First-principles data

HgMg2PbSe4 (space group No. 156), (2,2) superlattice; MS2; volume per atom 29.8 Å³ per atom
As2Ga4PSb (space group No. 7), (2,2) superlattice; PET-OMat-S (machine-learned potential); volume per atom 24.4 Å³ per atom
GaS, nanosheet, two monolayers in the same orientation, sulfur above sulfur; PBE+D3(BJ); unit-cell parameter a 3.603 Å; nearest-neighbor distance averaged over all atoms 2.356 Å; out-of-plane distance between the outermost atoms 13.02 Å; distance between the centres of the two layers 8.349 Å
Al2MnNi3Zn2 (space group No. 123), (4,4) superlattice; MACE-MPA-0 (machine-learned potential); single-crystal elastic constant C44 111.0 GPa; polycrystalline Poisson's ratio ν (Hill average) 0.346; v_L (polycrystal) 5.162 km/s; isotropic aggregate V_S 2.507 km/s; Debye temperature derived from elastic moduli 362.7 K